Compound  Symmetry  Case  Theory  Remark  Result  measured
BiPd  P63/mmc  (11-20) surface, 10.7 Å film  PW91  -  theoretical electronic band gap 0.00 eV  bulk BiPd (orthorhombic, Cmc21): band gap = 0 eV (a metal, no gap)
monostrontium ruthenate (SrRuO₃)  Pnma, No. 62  (001) surface, 8.3 Å slab  PBE+rVV10L  -  N(E) within ~0.2 eV of E_F 0.869 states/eV per atom  -
Li2F  P-3m1  B substituting for F, 1 in 9  PBEsol  doubtful: it includes the strain energy of another functional's geometry  substitution energy E_sub 7.64 eV  -
boron nitride (BN)  -  Si_N in a sheet, site fraction 1/16  HSE06@PBE  doubtful  electron affinity χ 4.02 eV  -
IrCoGeSi  P2₁, No. 4  -  r2SCAN  -  N(E) within ~0.2 eV of E_F 0.311 states/eV per atom  -
Pt₃TeSe₅  Cm, No. 8  Te_Se⁰ (site 3 of 5), simulation box of 27 atoms  PBE+D3(BJ)  -  N(E) within ~0.4 eV of E_F 0.301 states/eV per atom  -
LaIrSi₃  I4mm, No. 107  V_Ir⁰, supercell size: 45 atoms, reference: pure elements  optB88-vdW  doubtful: it includes the strain energy of another functional's geometry  ΔE_f 3.53 eV  -
AlInGa2Sb2As2  Pm  -  PBEsol  -  average distance between Sb and its 4 nearest neighbours 2.679 Å; average distance between As and its 4 nearest neighbours 2.526 Å  -
Al₂PAs  P3m1, No. 156  V_As⁰ (site 2 of 2), supercell size: 32 atoms, reference: pure elements  SevenNet-l3i5 (machine-learned potential)  -  ΔE_f 3.49 eV  -
CaMnBi₂(100)  P4/nmm, No. 129  9.1 Å slab  PBE  not the ground state  N(E) within ~0.2 eV of E_F 0.650 states/eV per atom; spin polarization around the Fermi energy 25.36 %; largest atomic spin magnetic moment 3.386 Bohr magnetons  -
Re₃Te₂Se₂Br  P-1, No. 2  -  PET-OMat-S+D3(BJ) (machine-learned potential)  -  Hill-averaged shear modulus G_H 16.60 GPa; Hill Young's modulus E_H 42.59 GPa  -
Ba₃SrO₄  Pm-3m, No. 221  -  rigid-ion Morse (force field)  -  largest normal-mode wavenumber at the simulation cell's Brillouin-zone center 400.3 cm^-1  -
zinc blende ZnS  F-43m  -  PBE0  -  theoretical largest eigenvalue gap in the neighborhood of the Fermi level 4.268 eV; theoretical energy gap between occupied and unoccupied states 4.268 eV  band gap = 3.8 eV (zincblende, direct)
ZrSn₂S₄Se₂  P3m1, No. 156  Snᵢ⁰, simulation box of 36 atoms  PBE+D3(BJ)  -  maximum host-atom displacement 0.342 Å  -
CoFe  R-3m, No. 166  -  PBEsol  -  average band velocity magnitude at E_F 2.908 10⁵ m/s; largest atomic spin magnetic moment 2.466 Bohr magnetons  CoFe (Pm-3m): ordered moment = 2.8 μB (for Fe, ordered alloy, approximate, neutron diffraction and magnetization)
Sc₄AlN₅(100)  C2/m, No. 12  4.5 Å slab  r2SCAN  doubtful: it includes the strain energy of another functional's geometry  surface formation energy 3.85 J/m^2  -
MgCdTe2  R3m  (11-20) surface, 7.0 Å film  PBE  -  surface formation energy 0.28 J/m^2  -
zirconium disilicide (ZrSi₂)  Cmcm, No. 63  Sn_Si (next to 4 Si and 4 Zr), biaxial ε_∥ = +1.2% on (001), doping level 1/20  PBE  -  substitution energy E_sub 0.62 eV  -
Zr₃MoC₄  R-3m, No. 166  -  r2SCAN  -  lattice parameter a 3.266 Å; c-axis lattice parameter 31.94 Å  -
GdBi₂O₄I  P4/mmm, No. 123  Cd_Gd, site fraction 1/4  PET-OMat-S (machine-learned potential)  -  substitution energy E_sub 6.88 eV  -
Pb2ZrTiO6  P4mm  Cu substituting for Pb (site 2 of 2), 1 in 6  SevenNet-l3i5 (machine-learned potential)  -  substitution energy E_sub 1.97 eV  -
MoWO₆  P4mm, No. 99  P_O (next to 1 W), doped with 8.33% phosphorus and biaxially strained by +1.5% in the (001) plane  HSE06  doubtful: the moment doesn't fit the electron count, so bands are partly filled on this k-mesh  M_tot per cell 1.223 Bohr magnetons; largest atomic spin magnetic moment 0.740 Bohr magnetons  -
Ga₃PAsSb  P3m1, No. 156  Sn_Ga (next to 1 As and 3 P), site fraction 1/12  PET-OMat-S (machine-learned potential)  -  substitution energy E_sub 0.84 eV  -
W₂GeSi₃(010)  Cmmm, No. 65  4.0 Å slab  PBEsol  -  ⟨d_NN⟩ 2.509 Å; z_max − z_min of the slab's atomic positions 2.771 Å; closest atom–atom distance 2.413 Å  -